First-principles data

With r2SCAN+rVV10//PBE0-D3(BJ), we obtain for the gas-phase reaction Al(N(CH3)2)Br2 → AlHBr2 + CH3NCH2 (remark: not checked against measurements) a reaction enthalpy at 298 K of 192.1 kJ/mol.

With optB88-vdW//PBE0-D3(BJ), we obtain for the gas-phase reaction Ru(acac)3 → Ru(acac)2(CH3) + CH3C(O)CHCO (acac: acetylacetonate) (remark: not checked against measurements) a reaction enthalpy at 298 K of 230.4 kJ/mol.

Calculations on the gas-phase reaction cyclo[CH(SiI3)CHCHCHCH] → cyclo[CH(SiI2)CHCHCHCH] + I with CCSD(T)//PBE0-D3(BJ) (remark: not checked against measurements) yield a reaction enthalpy at 298 K of 293.6 kJ/mol.

Calculations on the gas-phase reaction La(iPr-fmd)3 + NH3 → La(NH2)(iPr-fmd)2 + HiPr-fmd (iPr-fmd: N,N'-diisopropylformamidinato) with r2SCAN-D4//PBE0-D3(BJ) (remark: not checked against measurements) yield a reaction enthalpy at 298 K of 106.1 kJ/mol.

With CCSD(T)//ωB97X-D3(BJ), we obtain for the gas-phase reaction Al(CH3CH(CH3)O)(CH3)2 + SiH(NH2)3 → AlH(CH3)2 + Si(NH2)3(OCH(CH3)2) (second reactant: a molecular model of a hydride on nitride; surface modeled: silicon nitride) (remark: not checked against measurements) a reaction enthalpy at 298 K of 22.7 kJ/mol.

Calculations on the gas-phase oxidative addition RhCl3 + NH3 → RhH(NH2)Cl3 with r2SCAN-D4//ωB97X-D3(BJ) (remark: the same calculation in ωB97M-V missed its lab check on transition metals' reaction enthalpies; a ground state's spin is unsure; a species has a lower, rearranged form) yield a reaction enthalpy at 298 K of -29.9 kJ/mol.

With ωB97M-V//PBE0-D3(BJ), we obtain for the gas-phase reaction Al(C2H5)2Cl → Al(C2H5)2 + Cl (remark: not checked against measurements) a reaction enthalpy at 298 K of 522.1 kJ/mol.

Calculations on the gas-phase reaction SiCl2 → SiCl + Cl with RPBE//PBE0-D3(BJ) yield a reaction enthalpy at 298 K of 412.0 kJ/mol.

With ωB97M-V//ωB97X-D3(BJ), we obtain for the silyl-transfer reaction SiH(CH3)3 + SiH4 → CH3SiH(CH3)SiH3 + CH4 in the gas phase (remark: not checked against measurements) a reaction enthalpy at 298 K of 8.9 kJ/mol, a Gibbs energy of reaction at 100 °C and 1 bar of 3.8 kJ/mol, a Gibbs energy of reaction at 200 °C and 1 bar of 2.6 kJ/mol, a Gibbs energy of reaction at 300 °C and 1 bar of 1.5 kJ/mol and a Gibbs energy of reaction at 400 °C and 1 bar of 0.4 kJ/mol.

With r2SCAN-D4//ωB97X-D3(BJ), we obtain for the SiCl3 + HCl abstraction channel of the gas-phase H + SiCl4 reaction a reaction enthalpy at 298 K of 17.1 kJ/mol.

Calculations on the Nb(CH3)3Cl + HCl abstraction channel of the gas-phase H + Nb(CH3)3Cl2 reaction with PBE0-D3(BJ)//ωB97X-D3(BJ) (remark: the same calculation in ωB97M-V missed its lab check on transition metals' reaction enthalpies) yield a reaction enthalpy at 298 K of -50.9 kJ/mol.

With PBE0-D3(BJ), we obtain for the gas-phase reaction Zn(C2H5)(dmap) → Zn(dmap) + C2H5 (dmap: 1-dimethylamino-2-propoxide) (remark: not checked against measurements) a reaction enthalpy at 298 K of 275.6 kJ/mol and a reaction entropy at 298 K and 1 bar of 191 J/(mol K).

Calculations on the gas-phase reaction AlH(CH3)2 → AlH(CH3) + CH3 with ωB97M-V//PBE0-D3(BJ) (remark: not checked against measurements) yield a reaction enthalpy at 298 K of 355.8 kJ/mol.

With r2SCAN-D4//PBE0-D3(BJ), we obtain for the gas-phase reaction MoF4 + SiH4 → MoHF3 + SiH3F (remark: not checked against measurements) a reaction enthalpy at 298 K of -37.7 kJ/mol.

Calculations on the gas-phase reaction Zn(acac)2 + NH3 → Zn(NH2)(acac) + Hacac (acac: acetylacetonato) with ωB97M-V//PBE0-D3(BJ) (remark: not checked against measurements) yield a reaction enthalpy at 298 K of 112.3 kJ/mol, a Gibbs energy of reaction at 298 K and 1 bar of 94 kJ/mol, a Gibbs energy of reaction at 500 K and 1 bar of 81 kJ/mol and a Gibbs energy of reaction at 700 K and 1 bar of 67 kJ/mol.

With PBE0-D3(BJ), we obtain for the gas-phase reaction SbH2Br → SbH + HBr (remark: not checked against measurements) a reaction enthalpy at 298 K of 166.5 kJ/mol and a reaction entropy at 298 K and 1 bar of 120 J/(mol K).

Calculations on the gas-phase ligand exchange Sc(MeCp)3 + AlH3 → ScH(MeCp)2 + AlH2(MeCp) with PBE0-D3(BJ)//ωB97X-D3(BJ) (remark: not checked against measurements) yield a reaction enthalpy at 298 K of 17.8 kJ/mol.

With PW6B95-D3(BJ)//ωB97X-D3(BJ), we obtain for CuCl + SiH2I2 → CuI + SiH2ClI (gas-phase ligand exchange) (remark: not checked against measurements) a reaction enthalpy at 298 K of -57.2 kJ/mol.

With r2SCAN+rVV10//PBE0-D3(BJ), we obtain for the gas-phase reaction SiH2Cl2 → SiHCl2 + H (remark: not checked against measurements) a reaction enthalpy at 298 K of 362.3 kJ/mol.

Calculations on the gas-phase insertion TiCl4 + SiH2 → Ti(SiH2Cl)Cl3 with PBE0-D3(BJ)//ωB97X-D3(BJ) (remark: the same calculation in ωB97M-V missed its lab check on transition metals' reaction enthalpies) yield a reaction enthalpy at 298 K of -174.0 kJ/mol.

With ωB97M-V//ωB97X-D3(BJ), we obtain for the gas-phase oxidative addition CuCp + Si2H6 → Cu(SiH3)2Cp (remark: this method missed its lab check on transition metals' reaction enthalpies; the bond is only partly broken in the product) a reaction enthalpy at 298 K of -108.1 kJ/mol, a Gibbs energy of reaction at 100 °C and 1 bar of -56.2 kJ/mol, a Gibbs energy of reaction at 200 °C and 1 bar of -41.4 kJ/mol, a Gibbs energy of reaction at 300 °C and 1 bar of -26.6 kJ/mol and a Gibbs energy of reaction at 400 °C and 1 bar of -11.8 kJ/mol.

Calculations on the addition MoO2Br2(g) + NH3(g) → Mo(NH2O)(OH)Br2(g) with PBE0-D3(BJ)//ωB97X-D3(BJ) (remark: not checked against measurements) yield a reaction enthalpy at 298 K of 169.7 kJ/mol.

Calculations on the gas-phase protolysis Ir(MeCp)(chd) + N2H4 → Ir(NH2NH)(chd) + MeCpH (MeCpH: 1-methylcyclopentadiene, chd: 1,3-cyclohexadiene) with r2SCAN-D4//ωB97X-D3(BJ) (remark: the same calculation in ωB97M-V missed its lab check on transition metals' reaction enthalpies) yield a reaction enthalpy at 298 K of 136.9 kJ/mol.

With ωB97M-V//ωB97X-D3(BJ), we obtain for the gas-phase silylation Cu(dmap)2 + SiH4 → Cu(SiH3)(dmap) + Hdmap (Hdmap: 1-dimethylamino-2-propanol, dmap: 1-dimethylamino-2-propoxide) (remark: not checked against measurements) a reaction enthalpy at 298 K of 113.7 kJ/mol, a Gibbs energy of reaction at 100 °C and 1 bar of 85.5 kJ/mol, a Gibbs energy of reaction at 200 °C and 1 bar of 77.8 kJ/mol, a Gibbs energy of reaction at 300 °C and 1 bar of 69.9 kJ/mol and a Gibbs energy of reaction at 400 °C and 1 bar of 62.1 kJ/mol.

With PBE0-D3(BJ), we obtain for the gas-phase reaction Cu(hfac)(vtms) + H2 → CuH(vtms) + Hhfac (hfac: hexafluoroacetylacetonato, vtms: vinyltrimethylsilane) (remark: not checked against measurements) a reaction enthalpy at 298 K of 163.0 kJ/mol and a reaction entropy at 298 K and 1 bar of 83 J/(mol K).

Calculations on NbF5 + SiH2I2 → NbF4I + SiH2FI (gas-phase ligand exchange) with PW6B95-D3(BJ)//ωB97X-D3(BJ) (remark: not checked against measurements) yield a reaction enthalpy at 298 K of -15.0 kJ/mol.

With r2SCAN+rVV10//PBE0-D3(BJ), we obtain for the gas-phase reaction Ir(MeCp)(chd) → IrH(chd) + cyclo[C(CH2)CHCHCHCH] (chd: 1,3-cyclohexadiene) (remark: not checked against measurements) a reaction enthalpy at 298 K of 361.5 kJ/mol.

With PBE0-D3(BJ), we obtain for the gas-phase reaction SiHBr3 → SiBr2 + HBr (remark: not checked against measurements) a reaction enthalpy at 298 K of 221.9 kJ/mol and a reaction entropy at 298 K and 1 bar of 155 J/(mol K).

Calculations on the gas-phase reaction SnH3(NHMe) → SnH2 + MeNH2 with r2SCAN-D4//PBE0-D3(BJ) (remark: not checked against measurements) yield a reaction enthalpy at 298 K of 74.6 kJ/mol.

With CCSD(T)//PBE0-D3(BJ), we obtain for the gas-phase reaction CH2CHCHCCCH2 → CH2CCHCCCH2 + H (remark: not checked against measurements) a reaction enthalpy at 298 K of 385.8 kJ/mol.

Calculations on the gas-phase reaction ScBr3 → ScBr2 + Br with ωB97M(2)//PBE0-D3(BJ) (remark: not checked against measurements) yield a reaction enthalpy at 298 K of 426.7 kJ/mol.

With ωB97M-V//ωB97X-D3(BJ), we obtain for the addition OsO4(g) + SiH4(g) → OsH(O)3(SiH3O)(g) (remark: not checked against measurements; a species has a lower, rearranged form) a reaction enthalpy at 298 K of -15.9 kJ/mol, a Gibbs energy of reaction at 100 °C and 1 bar of 25.8 kJ/mol, a Gibbs energy of reaction at 200 °C and 1 bar of 37.6 kJ/mol, a Gibbs energy of reaction at 300 °C and 1 bar of 49.3 kJ/mol and a Gibbs energy of reaction at 400 °C and 1 bar of 61.0 kJ/mol.